DFT results

AlCu3GaHf2Ni (space group No. 156), (0001) biaxial strain, ε = +0.75%; DFT-r2SCAN; density of states within about 0.4 eV of the Fermi energy 0.391 states/eV per atom; E_strained − E_unstrained 1.457 meV atom⁻¹; mean biaxial stress (tension positive) 2.307 GPa
YSc3Sb3Te (space group Immm), Immm order with 42% unlike pairs; DFT-PBEsol; density of states within about 0.4 eV of the Fermi energy 0.346 states/eV per atom; relative energy E_rel (reference: Amm2 ordering) -0.063 meV atom⁻¹
Se5Ti3 (space group No. 15), uniaxially strained by +1.2% along [010]; GFN1-xTB (tight binding); density of states within about 0.4 eV of the Fermi energy 2.406 states/eV per atom
NbSe8Ta2W (space group No. 25), (010) biaxial strain, ε = +1.5%; TM; density of states within about 0.4 eV of the Fermi energy 0.575 states/eV per atom